Simulation summary

When the gas-phase dissociative electron attachment e⁻ + PCl2(OSiMe3) → PCl2⁻ + OSiMe3 is calculated with B2GP-PLYP-D3(BJ)//ωB97X-D3(BJ) (remark: not checked against measurements), the thermodynamic energy threshold E_thr at 0 K is 2.93 eV.
We ran RPBE-D3//r2SCAN+rVV10 on the HfCl4/amorphous InGaZnO4 adsorption system with a bare substrate (coverage 0.86 per nm², intact) (remark: not checked against measurements; one small patch, and a learned potential made the glass) and found that its adsorption energy, negative when adsorption is favourable is -2.77 eV.
When sulfur at the Σ13 (510) symmetric tilt boundary about the [001] axis in fcc copper (1.02 solute atoms per nm²) is calculated with RPBE (remark: the same calculation in r2SCAN missed its lab check), the E_seg at the most stable site (reference: most stable site in bulk Cu, negative = bound) is -0.90 eV.
When the reaction Rh(cod)(Cp)* → Rh(cod)* + (Cp)* on Rh(111) precovered with 5.1 H per nm² (1.57 nm² cell, cod: 1,5-cyclooctadiene) is calculated with harmonic transition-state theory on rev-vdW-DF2 (remark: this method missed its lab check on clean surfaces' barriers; the path may rise further; any barrier to entering the layer is left out; only an estimate, as no saddle converged; may be too fast, as any rise to the separated fragments isn't counted), the log₁₀ of the reaction probability per gas-surface collision at 300 °C, without blocking by the layer is 0.0.
When bis(ethylcyclopentadienyl)ruthenium adsorbed on a full inhibitor layer of dichlorodimethylsilane (bound by SiMe2Cl2 + H* → SiC2H6Cl* + HCl; 2.8 per nm²), less one molecule per cell, on amorphous SiO2 with 4.1 OH per nm² (1.45 nm² cell) is calculated with r2SCAN+rVV10 (remark: one patch of a glass that a learned potential made; the slab has a lower form), the smallest separation between an H atom of the molecule and an Cl atom of an inhibitor is 2.83 angstrom, the vertical position of the precursor's Ru atom relative to the topmost non-hydrogen atom of the unperturbed layer, positive above is 1.8 angstrom and the net Bader charge of the adsorbed molecule is 0.00 e.
When the reaction Hf(NEtMe)4 → HfC12H32N4(H)* (in which the surface's O-H bond parts, with what it took from the surface in brackets; Hf(NEtMe)4 = tetrakis(ethylmethylamido)hafnium) at a full inhibitor layer of trimethoxy(propyl)silane (bound by Si(nPr)(OMe)3 + H* → SiC5H13O2* + CH4O; 2.5 per nm²) on a-HfO2 slab with 6.7 surface OH per nm² (1.19 nm² cell, gas at 10 Pa) is calculated with transition-state theory on rev-vdW-DF2//r2SCAN+rVV10 (remark: not checked against measurements; an unconfirmed saddle; one patch of a glass that a learned potential made; other bonds change too; the product can fall back, so it assumes a further step that takes 1 s; with estimated vibrations), the log10(r_net / s⁻¹) per site at 150 °C, competing reactions neglected is -26.0, the log10(r_net / s⁻¹) per site at 250 °C, competing reactions neglected is -24.6 and the log10(r_net / s⁻¹) per site at 350 °C, competing reactions neglected is -23.9.
When the reaction Ti(CH3CH(CH3)O)(NH)* → Ti(CH3CH(CH3)O)N* + H* on N/Ti-terminated TiN(100) is calculated with harmonic transition-state theory on optB88-vdW//rev-vdW-DF2 (remark: the same calculation in rev-vdW-DF2 missed its lab check on barriers; the barrier may be too low, as DFT didn't follow the whole path), the log10 of the forward rate constant in s⁻¹ at 200 °C is 3.1, the log10 of the forward rate constant in s⁻¹ at 300 °C is 4.7, the log10 of the forward rate constant in s⁻¹ at 400 °C is 5.9 and the log10 k_b (s⁻¹ per site, unit coverages) at 300 °C is 12.3.
When O–H bond scission in adsorbed OH on Ru(10-15) with an O precoverage of 8.9 × 10^14 cm⁻² (1.35 nm² cell) is calculated with optB88-vdW//rev-vdW-DF2 (remark: the same calculation in rev-vdW-DF2 missed its lab check on clean surfaces' barriers; the barrier may be too high, as the path starts above the reactants' lowest state; the layer rearranges into a higher form than its reference, and a lower one may exist; the search may have missed a lower arrangement of the layer), the ΔE_TS relative to the clean surface (gas-phase reference for both) is 1.10 eV.
We ran rev-vdW-DF2 with HSE06 band edges on interstitial Zn in hexagonal La2O3 in P-3m1 (with the pure elements as reservoirs) (remark: a lower state may be missing; not checked against measurements) and found that its ΔH_f (E_F = E_VBM + E_g/2) is 2.60 eV and its most stable charge state with the Fermi level at midgap is 2 e.
When the gas-phase dissociative ionization e⁻ + GaH2Ph → GaHPh + H⁺ + 2 e⁻ is calculated with CCSD(T)//ωB97X-D3(BJ) (remark: not checked against measurements), the thermodynamic energy threshold E_thr at 0 K is 17.09 eV.
When a pair of neutral Mg atoms in vacuum (lowest electronic state found, relative to the separate atoms) is calculated with scalar-relativistic Hartree-Fock (remark: not checked against measurements), the interaction energy at a separation of 0.8 Å is 99.17 eV, the interaction energy at a separation of 0.9 Å is 62.35 eV, the interaction energy at a separation of 1 Å is 41.22 eV, the interaction energy at a separation of 1.1 Å is 28.75 eV, the interaction energy at a separation of 1.2 Å is 21.10 eV and the interaction energy at a separation of 1.3 Å is 16.16 eV.
We ran DFT (r2SCAN) on an O atom (neighbours Ga at 1.84 Å (which has 4 O), Zn at 1.87 Å (4 O), Zn at 1.99 Å (4 O); 2.63 Å from the defect) at an O vacancy (charge +2; the missing O was bonded to 1 Ga and 2 Zn; nearest metals Zn at 2.1 Å, Ga at 2.5 Å, Zn at 2.5 Å, Ga at 2.6 Å and Ga at 3.7 Å) in a-GaZnO (Ga:Zn = 1:2) (remark: such values missed their lab check; a learned potential made the glass) and found that its ¹⁷O quadrupole coupling constant (C_Q) is 5.36 MHz and its electric field gradient asymmetry parameter is 0.42.
We ran PBEsol ΔSCF on r2SCAN+rVV10 geometries on a surface Mo atom (bonded to 2 O and 10 Mo, and to Cl of the adsorbate; 1.0 Å below the adsorbate-free surface's top heavy atom) beside reacted AlCl3 (split into AlCl2 (on O) and Cl (on Mo)) on O(2×1)/Mo(110) with threefold-hollow adsorption at θ_O = 0.5 (coverage 0.89 per nm²) (remark: its lab check passed, but had no case like this; other products may be lower) and found that its Mo 3d5/2 binding energy (referenced to the Fermi level, calibrated to one measured line) is 228.32 eV and its ΔBE(Mo 3d5/2) vs. the substrate peak is 0.43 eV.
We ran transition-state theory on rev-vdW-DF2//r2SCAN+rVV10 on the reaction Si(nPr)(OMe)3 → Si(nPr)(OMe)2* + OMe* (Si(nPr)(OMe)3 = trimethoxy(propyl)silane) on hydroxylated monoclinic ZrO2(-111) facet bearing 4.5 bridging OH groups per square nanometer (1.33 nm² cell, gas at 10 Pa) (remark: this method missed its lab check on sticking probabilities; includes a rearrangement of the surface; with estimated vibrations) and found that its log10 of the rate constant from the adsorbed state in s⁻¹ at 250 °C is 6.5.
We ran PBEsol ΔSCF on r2SCAN+rVV10 geometries on an N atom (bonded to 2 C and Sn; one of 3 alike) of intact adsorbed Sn(NMe2)4 on amorphous Si3N4 with 4.3 NH2 and 4.3 NH per nm² (coverage 0.86 per nm²) (remark: its lab check passed, but had no case like this; one small patch, and a learned potential made the glass; the surface is metastable, as it has a lower form; partly dissociated, with a bond stretched by over 18%; a bond of the surface opens) and found that its N 1s core-level binding energy (CLBE, from the surface's pre-adsorption vacuum level, aligned to one measured peak) is 402.55 eV and its ΔBE(N 1s) vs. the substrate peak is 1.39 eV.
When the Sb vacancy in AlSb in F-43m (charge +3, no free-carrier scattering, 1e20 defects/cm³, 300 K, relaxation-time approximation) is calculated with HSE06 (partly with r2SCAN force constants) + T-matrix and Boltzmann transport (remark: the same calculation in r2SCAN missed its lab check on dopants that give free carriers; the defect's scattering is probably a little low; a lower structure may have been missed; this charge state may not be the stable one), the frequency below which phonons carry 50% of the heat is 0.87 THz and the phonon mean free path at 50% cumulative thermal conductivity is 330 nm.
When cyclo[CH(Si)CHCHCHCH] adsorbed on Si-terminated CoSi2(111) is calculated with rev-vdW-DF2, the shortest Si_ads–Si_surf distance is 2.46 angstrom, the shortest adsorbate-to-substrate Si–Co bond distance is 2.49 angstrom, the Si–C bond length in the adsorbate is 1.96 angstrom and the maximum C-C bond length within the adsorbate is 1.48 angstrom.
We ran RPBE//r2SCAN+rVV10 on the reaction SiCl2(g) → SiCl2* (addition to dangling bonds; the Si atom bridges the two sites) at two neighbouring rebonded atoms at a step's foot (bare Si and bare Si) on otherwise H-passivated Si(001)-2×1 surface with rebonded SB steps (4.73 nm² cell) (remark: not checked against measurements; one of the step's bonds has already formed) and found that its energy of adsorption before reaction, with negative values for bound states is -1.10 eV.
When h-BN-like Al0.67Sc0.33N with 16.7% Gd substitution on the cation sublattice, layers constrained to be planar (stress-free, one quasi-random Al24Sc16Gd8N48 cell) is calculated with r2SCAN+rVV10, the effective coordination number of N is 4.1 and the average bond distance of N to its bonded neighbors is 2.057 angstrom.
When a Ga atom (bonded to 4 O at 1.88 to 2.15 Å and 1 N at 2.04 Å; bonded to the added N; 1.1 Å into the amorphous InGaZnO4 from the interface) at an O vacancy with added N (charge +1; 0.1 Å into the amorphous InGaZnO4 from the interface) in a stack of amorphous Al2O3 on amorphous InGaZnO4 is calculated with hybrid DFT (HSE06) (remark: one small model of the interface; includes a wider rearrangement of the stack), the q_IAO(Ga) in the ground state is 1.04 e.
We ran BEEF-vdW on rev-vdW-DF2 geometries on an ordered monolayer of the phosphonic acid C18H39O3P (R-PO(OH)2 → RPO3H* + H*, R = octadecyl, H* on a surface anion) on adsorbate-free α-Al2O3(0001) (3.41 molecules per nm², 2 per cell) (remark: not checked against measurements; protons moved, so the layer isn't quite the equation's product; includes a rearrangement of the surface) and found that its monolayer formation energy per molecule from the uncoated substrate and the vapor (negative values favorable) is -4.49 eV.
When the Ge_Al defect in the topmost plane of the Al-terminated (110) surface of Al3Ti is calculated with BEEF-vdW on rescaled rev-vdW-DF2 geometries (remark: the same calculation in rev-vdW-DF2 missed its lab check on pure metals), the substitutional energy of Ge at the Al site (μ_Ge and μ_Al from the pure solids) is -0.45 eV and the segregation energy E_seg with respect to the same type of site at a depth of 5.4 Å (negative if this site is favoured) is -0.49 eV.
We ran detailed balance with unit sticking on r2SCAN+rVV10//rev-vdW-DF2 on SiI4 adsorbed on δ-Ni2Si(100) (b < a < c setting) with Ni termination (remark: the same calculation in rev-vdW-DF2 missed its lab check on binding energies; some starts fell apart, so it may be short-lived) and found that its log10 k_des(200 °C) in s⁻¹ is -5.1, its log10 k_des(300 °C) in s⁻¹ is -1.3 and its log10 k_des(400 °C) in s⁻¹ is 1.3.
When an isolated pair of neutral Nb and Cs atoms (lowest electronic state found, head-on collision, by centre-of-mass energy) is calculated with scalar-relativistic MP2 (remark: not checked against measurements), the distance of closest approach at 30 eV is 1.570 angstrom, the distance of closest approach at 100 eV is 1.265 angstrom, the distance of closest approach at 300 eV is 0.981 angstrom, the distance of closest approach at 1000 eV is 0.712 angstrom and the distance of closest approach at 3000 eV is 0.510 angstrom.
When the gas-phase dissociative electron attachment e⁻ + SiMe(SiH3) → SiMe + SiH3⁻ is calculated with ωB97M-V//ωB97X-D3(BJ) (remark: not checked against measurements), the thermodynamic energy threshold E_thr at 0 K is 1.18 eV.
When an O atom (neighbours Zn at 1.91 Å (which has 4 O), Zn at 1.92 Å (5 O), Zn at 1.96 Å (4 O), Zn at 2.22 Å (5 O); 2.51 Å from the defect) at interstitial H (charge 0; as H on metal; nearest metals Zn at 1.8 Å, Zn at 1.8 Å, Zn at 2.7 Å, Zn at 2.9 Å and Zn at 2.9 Å) in amorphous Ga-Zn oxide (Ga:Zn = 1:5) is calculated with LAK on r2SCAN geometries (remark: a learned potential made the glass; this form is never the stable one in HSE06), the ¹⁷O Fermi contact term is -19.6 MHz, the ¹⁷O hyperfine tensor eigenvalue closest to zero is -4.7 MHz, the principal ¹⁷O hyperfine coupling constant of intermediate magnitude is -5.0 MHz and the largest-magnitude ¹⁷O A-tensor principal component is -49.2 MHz.
When the cell's unreacted Ge-H bonds (4, held in place) around the step O-H* + SiMe3(NMe2) → O-SiMe3* + HNMe2 on germanium (100)-(2×1) surface with one OH group and one hydrogen atom per dimer and the groups lined up on one side of the row (1.3 nm² cell) is calculated with PBEsol Born charges (remark: not checked against measurements; rough, from few k-points), the total IR absorption intensity of these bonds' stretches in the step's initial state (E-field along the surface normal) is 78 km/mol.
When gaseous SiMe2(SiMe3) (name: dimethyl(trimethylsilyl)silicon) is calculated with r2SCAN-D4//ωB97X-D3(BJ) (remark: not checked against measurements), the VIE is 6.95 eV, the adiabatic ionisation energy is 6.17 eV, the EA_vert is 0.36 eV, the electron affinity (adiabatic) is 0.95 eV and the VDE of the anion is 1.50 eV.
We ran scalar-relativistic r2SCAN on a single gas-phase pair of neutral Na and Se atoms (lowest electronic state found, head-on collision, by centre-of-mass energy) (remark: not checked against measurements) and found that its distance of closest approach at 1 eV is 1.831 angstrom, its distance of closest approach at 3 eV is 1.701 angstrom, its distance of closest approach at 10 eV is 1.457 angstrom, its distance of closest approach at 30 eV is 1.169 angstrom, its distance of closest approach at 100 eV is 0.890 angstrom and its distance of closest approach at 300 eV is 0.676 angstrom.
We ran DFT (r2SCAN) on a free-standing (111) slab, 0.69 nm thick, of Al in Fm-3m (3 atomic layers, with 7.3 H atoms/nm² adsorbed in an ordered layer on the top face, 300 K, current along [10-1], by projection on atomic spheres) (remark: the adsorbed layer is unstable against desorbing as molecules) and found that its ballistic conductance fraction on the H adatoms is 3.7 %, its fraction of the ballistic conductance carried by layer 1 from the top is 31.9 %, its fraction of the ballistic conductance carried by layer 2 from the top is 34.1 % and its fraction of the ballistic conductance carried by layer 3 from the top is 30.3 %.
We ran CCSD(T)//ωB97X-D3(BJ) on the gas-phase dissociative ionization e⁻ + TaMe5 → TaMe4 + CH3⁺ + 2 e⁻ (remark: not checked against measurements; a structure keeps a stray imaginary mode) and found that its thermodynamic energy threshold E_thr at 0 K is 12.22 eV.
We ran DFT (r2SCAN) on HfGeTe in P4/nmm (r2SCAN structure) and found that its ρ₀λ product along a (constant mean free path approximation) is 20.9 ×10⁻¹⁶ Ω m², its ρλ along the c axis at constant λ is 252 ×10⁻¹⁶ Ω m² and its ρ_0λ from the directionally averaged conductivity in the constant-mean-free-path approximation is 30.1 ×10⁻¹⁶ Ω m².